AlCuOSe [R3m] by MACE-MPA-0 (machine-learned potential) (remark: doubtful: it includes the strain energy of another functional's geometry) => formation energy -0.91 eV per atom